r²SCAN gives AlGe3N5 (Cmc21) a V/N of 12 Å³ per atom.